Crystal & System & Functional & Remark & Oxygen-17 quadrupolar coupling C_Q [MHz] \\
\hline
low-density amorphous InGaZnO$_4$ (4.75 g/cm³) & O atom (bonded to 3 In and 1 Zn at 2.08 to 2.27 Å), pristine, quenched model 3 & HSE06 on r²SCAN geometries & such values missed their lab check; a learned potential made the glass & 2.03 \\